GeSeTe, two-dimensional crystal, on the lattice of PtSeTe / r²SCAN+rVV10 (remark: doubtful: a control may not isolate what it is meant to, or may not be quite as described) / average DOS within approximately ±0.2 eV of the Fermi level 0.652 states/eV per atom
Tl6AlGaPtO8 (space group F-43m) / MACE-MPA-0 (machine-learned potential) / bulk modulus B 76 GPa
Ti6NbAl5 (space group P2/m), at 16 GPa / HSE06 / theoretical E_gap 0.00 eV
CoNiRu6 (space group Cmmm), on the lattice of CoNiCu6 / PBEsol+DMFT / largest paramagnetic-state d-shell local moment at long times 0.768 Bohr magnetons / largest equal-time local magnetic moment of any d shell 1.598 Bohr magnetons / QP mass enhancement 1.594
C54H58Si2 (space group P-1) / PBE0 / theoretical E_gap 1.67 eV
HfZrO2Se2 (space group Pmm2), at 2.5 GPa / PET-MAD-S 1.6+D3(BJ) (machine-learned potential) / mean atomic volume 19.2 Å3/atom
C12H12Br2Cl2CuN2 (space group P-1), +1.5% biaxial strain in the (001) plane / rVV10 / magnetization M 0.03 μB per atom
Mg2Cd2S2SeTe (space group Amm2) / mBJ / electron band mass 0.27 m_e
KAt (potassium astatide) (space group P6_3/mmc) / r²SCAN / mean atomic volume 60.2 Å3/atom
Li2Al2SiS6 (space group Cc) / HSE06 / crystallographic density D_x 2.106 g/cc / mean NN distance 2.235 Å / unit cell dimension a 11.62 Å / length of lattice vector b 7.122 Å / c 11.56 Å / conventional unit-cell parameter β 108.1 deg
MnB2GeO6 (space group R-3), spins ferromagnetic / PBEsol+U / maximum local spin moment 4.660 Bohr magnetons
Hf2FePtSb2 (space group I-42d), -1.2% biaxial strain in the (001) plane / AK13 / orientationally averaged effective hole mass (harmonic average) 1.275 m_e
Cr2Ir3Pt3 (space group Fmmm) / PET-OMat-S (machine-learned potential) / mean atomic volume 14.3 Å3/atom
FeS2I (space group C2/m), +3% biaxial strain in the (001) plane / PBEsol / average DOS within approximately ±0.4 eV of the Fermi level 0.852 states/eV per atom / maximum local spin moment 0.536 Bohr magnetons / mean in-plane stress σ_∥ (positive = tensile) 4.538 GPa
Co4Cu3 (space group I4/mmm), -3% uniaxial strain along [100], other dimensions held / r²SCAN / average DOS within approximately ±0.2 eV of the Fermi level 0.619 states/eV per atom / spin polarisation near the Fermi level -58.33 % / maximum local spin moment 1.769 Bohr magnetons
B19 MoRh / vdW-DF3-opt2 / average DOS within approximately ±0.2 eV of the Fermi level 0.805 states/eV per atom / average electron speed at the Fermi level 5.031 10⁵ m/s